When the band of the O-H stretch of hydrogen-bonded OH bonded to Si (one mode per cell) at the reacting site after the step O-HfBr3* + NH3 → O-HfBr2(NH2)* + HBr (earlier: HfBr4 binds at O-H and loses Br as HBr) on (101)-oriented alpha-cristobalite SiO2 with 4.9 Q3 Si-OH surface sites per nm² (1.6 nm² cell) is calculated with r2SCAN+rVV10 (remark: such values missed their lab check in r2SCAN+rVV10; the product may have lower forms), the band position (harmonic approximation) is 3120 1/cm and the harmonic wavenumber with deuterium substituted for hydrogen is 2280 1/cm.